Calculated properties

Calculations on Cs2GeH6 (Fm-3m) with PET-MAD-S 1.6+D3(BJ) (machine-learned potential) (remark: without LO-TO splitting) yield a highest Γ-point phonon frequency of 1803 cm^-1.